Calculations on the reaction Al(Me-amd)(CH3)* → Al(Me-amd)* + CH3* on Al/Rh-terminated RhAl(110) (Me-amd: N,N'-dimethylacetamidinate) with RPBE//rev-vdW-DF2 (remark: this method puts whole depositions too far uphill) yield an energy change of the surface reaction, each species adsorbed on its own of -0.20 eV. Calculations on O substituting for Si in an off-center position in hexagonal Ti₅Si₃ in P6₃/mcm, No. 193 with r2SCAN + defect scattering theory (remark: not checked against measurements; only the initial slope, as a whole at.% may add far less) yield an isotropic average of the dilute-limit defect resistivity per at.% of 50.9 μΩ cm per at.%, a specific residual resistivity along the a axis (dilute limit) of 65.0 μΩ cm per at.% and a dilute-limit defect resistivity per at.% for current along c of 22.7 μΩ cm per at.%. Calculations on an isolated Mo adatom on Cu(100) under 3% biaxial tensile strain with RPBE (remark: the same calculation in r2SCAN+rVV10 missed its lab check on metal adatoms) yield an E_ad, free-atom reference (negative for exothermic adsorption) of -2.229 eV. With r2SCAN-D4/SMD//B3LYP-D4 with no outer waters, we obtain for the aqueous conversion of [Ni(C3H2O4)2(H2O)2]²⁻ (octahedral, triplet, ligand bound by 4 carboxyl O) to [Ni(C3H2O4)2]²⁻ (square planar, singlet, ligand bound by 4 carboxyl O) (balanced by liquid water; ligand, in any protonation state: malonate) (remark: not checked against measurements) a standard Gibbs energy change (ΔG°, 25 °C) of 50.4 kJ/mol. With r²SCAN, we obtain for hexagonal Nb₅Ga₄ in P6₃/mcm, No. 193 (r2SCAN structure) a Fermi velocity averaged over the Fermi surface of 3.63 ×10⁵ m/s. Calculations on the threading screw (c-type) dislocation in GaN in P63mc (Burgers vector [0001], line along [0001], core structure: double 6 ring, with bonds between like atoms, dipole array with cores 19 Å apart) with r²SCAN (remark: not checked against measurements) yield a shortest Ga–N bond in the dislocation core of 1.88 angstrom, a max. Ga-N bond length (dislocation core) of 2.18 angstrom, a Ga–Ga bond distance in the core of 2.25 angstrom and a N–N bond distance in the core of 1.48 angstrom. With HSE06, we obtain for Si dangling bond back-bonded to two Si and one O near the interface of the Hf₀.₅Zr₀.₅O₂/SiO₂/Si(001) stack (0.6 Å into the Si from interface 1, the upper (001) face of Si against SiO2) (remark: one site in one model; this method failed its lab check) a vertical charge transition level above the Si VBM (charge +1 → 0) of 0.81 eV, a relaxation energy after the vertical transition from charge +1 to 0 of 0.40 eV, a vertical charge transition level above the Si VBM (charge 0 → +1) of -0.06 eV, a relaxation energy after the vertical transition from charge 0 to +1 of 0.47 eV and an offset ΔQ of the potential energy minima in the configuration coordinate diagram, +1/0 of 2.8 amu^½ Å. Calculations on O interstitial in an amorphous In-Ga mixed oxide (In:Ga = 1:5 by moles of metal) (at a site where it rests at charge 0 as a peroxide ion, with O bonded to Ga at 1.91 Å, Ga at 2.07 Å, and O bonded to Ga at 1.98 Å, Ga at 2.29 Å, Fermi level at the conduction band minimum, against ½O2) with HISS (remark: a learned potential made the glass; not checked against measurements, and a related check on crystals missed; a single hole may be bound too weakly; one site in one model) yield an E^f (q = -1) of -0.12 eV. Calculations on gaseous HfClBr3 (name: tribromochlorohafnium) with ωB97X-D3(BJ) yield an internuclear separation R(Hf–Cl) of 2.310 angstrom, a central atom–ligand distance d(Hf–Br) of 2.457 angstrom, a θ(Br–Hf–Br) of 110 deg and a bromine–hafnium–chlorine angle of 109 deg. Calculations on the hexagonal stacking inclusion, four layers thick, on (111) in cubic SiC in F4̄3m, No. 216 (both faces together) with LDA on r2SCAN geometries yield an electron potential energy discontinuity at the fault, positive if higher on the cation-face side of 0.489 eV. With ωB97X-D3(BJ), we obtain for gaseous MoH(CO)5 (name: pentacarbonylhydridomolybdenum) an internuclear separation R(Mo–H) of 1.745 angstrom, a length of the shortest bond between central Mo and ligand C of 2.046 angstrom, a longest centre–ligand distance r_max(Mo–C) of 2.083 angstrom, a narrowest C–Mo–C angle of 84 deg, a θ_max(C–Mo–C) of 171 deg and a narrowest C–Mo–H angle of 72 deg. With rev-vdW-DF2, we obtain for Cu_5 on α-cristobalite SiO₂(101) with 4.9 F/nm² (lowest form found, unreacted with the surface) (remark: the same calculation in r2SCAN+rVV10 missed its lab check; the program warned about an electronic state) a binding energy per atom relative to isolated adatoms (positive = bound) of 1.62 eV, an adatom detachment energy (one atom, final state an isolated adatom) of 1.93 eV, an energy per metal atom referenced to the bulk phase of the metal of 1.83 eV, a cohesive energy per atom of the adsorbed cluster, including its bonding to the surface, vs. free atoms (positive = bound) of 1.77 eV and a binding energy relative to separate adsorbed clusters of 3 and 2 atoms (positive if bound) of 2.12 eV. Calculations on O atom adsorption on the (111) surface of cubic Ni in Fm3̄m, No. 225 (unreconstructed, with the A step (close-packed, with a square microfacet), on the vicinal (557) surface with terraces 12.0 Å wide, one O per 7.3 Å of step, with O at the step, in an hcp hollow, bonded to 2 Ni of the terrace and 1 Ni of the step's foot) with PBEsol (remark: not checked against measurements; on a coarse k-mesh; may be a saddle) yield a relative energy ΔE with respect to the preferred site at the step of 0.51 eV. With LAK on r2SCAN geometries, we obtain for an O atom (bonded to 2 In and 2 Ga at 1.88 to 2.40 Å) in amorphous oxide of In and Ga in the atomic ratio 1:1 (defect-free, quenched sample 4) (remark: such values missed their lab check; a learned potential made the glass) a C_Q(¹⁷O) of -2.05 MHz. Calculations on a pair of neutral Mn and La atoms in vacuum (lowest electronic state found, the interaction energy over the bare nuclei's repulsion) with scalar-relativistic r2SCAN (remark: not checked against measurements) yield a screening function of the repulsive pair potential at 0.7 Å of 0.0221, a screening function of the repulsive pair potential at 0.8 Å of 0.0151 and a screening function of the repulsive pair potential at 0.9 Å of 0.0101. With PBEsol + Landauer transport, we obtain for the Σ17(410) coincidence site lattice boundary between fcc gold grains tilted symmetrically about [001] (remark: the same calculation in r2SCAN missed its lab check) a RA product of 0.213 fΩ m², an average reflection probability R of 15.8 % and a Landauer conductance per unit cross-sectional area of 0.7430 ×10¹⁵ S/m². Calculations on Ru substituting for one Si atom at a depth of 3.0 Å in Co/Si-terminated CoSi(100) with rev-vdW-DF2 (remark: this method missed its lab check on pure metals) yield a solute segregation energy (zero at the corresponding site 4.4 Å deep, negative where this site is more stable) of -0.08 eV. With rev-vdW-DF2, we obtain for a single Sn adatom on bare θ-TaN(0001), ending in Ta (remark: the same calculation in r2SCAN+rVV10 missed its lab check on metal adatoms) an E_ad, free-atom reference (negative for exothermic adsorption) of -4.514 eV. With rev-vdW-DF2//r2SCAN+rVV10, we obtain for the etch reaction NiO(s) + 2 Hhfac(g) → Ni(hfac)2(g) + H2O(g) of bulk NiO in Fm-3m (remark: only r2SCAN+rVV10 has a lab check's verdict; a structure isn't fully relaxed; another spin state is close in energy) a ΔE_rxn per atom removed (overall reaction) of -0.57 eV. Calculations on F on C's site in C in Fd-3m (neutral, 1 unpaired electron, 1e20 defects/cm³) with HSE06 (partly with r2SCAN force constants) + T-matrix and Boltzmann transport (remark: the same calculation in r2SCAN missed its lab check; leaves out scattering by the defect's spin or reorientation; from a small supercell, whose images affect the defect strongly) yield a relative reduction in κ_ph (300 K) of 72 % and a thermal resistivity increment ΔW (300 K) of 1.0 m K/kW. With rev-vdW-DF2, we obtain for the N-transfer step from adsorbed NHN to the Rh(111) surface, NHN* → NH* + N* (remark: not checked against measurements) an energy change of the surface reaction, each species adsorbed on its own of -1.49 eV. Calculations on interstitial H in a stack of a-Al₂O₃ between Mo(110) electrodes, O-enriched by 6.2 per nm² (1.1 Å from the electrode's outer plane at interface 1, 8.9×10¹³ per cm²) with LAK (remark: one site in one model) yield a number of electrons transferred from the defect to the electrode (Bader) of -0.50 and a charge state of the H atom by Bader charge partitioning of -0.55 e. Calculations on the reactant complex of the gas-phase oxidative addition RhCl(CO) + CH3CH2I → Rh(C2H5)ClI(CO) (triplet) with ωB97M-V//ωB97X-D3(BJ) (remark: not checked against measurements) yield an enthalpy relative to the separated reactants at 298 K of -67.6 kJ/mol. Calculations on CH₂OH* → CHOH* + H* on Ru/Si-terminated RuSi(110) with the CsCl structure with rev-vdW-DF2 (remark: this method missed its lab check) yield a barrier height from the adsorbed reactant to the transition state of 0.66 eV.